First-principles data

crystal; space group; theory; result
SrMgS2O8; R-3; PET-MAD-S 1.6+D3(BJ) (machine-learned potential); V/N 11.5 Å³ per atom
AgHf₄N₂S; P6̄m2; r2SCAN+SOC; E_form -1.30 eV/atom